Calculated properties

ordered ZnSe₀.₅Te₀.₅ (space group #160) (+1% biaxial strain parallel to (0001)) was studied in Stillinger-Weber (force field), where its volume per atom equals 25.9 Å³/atom.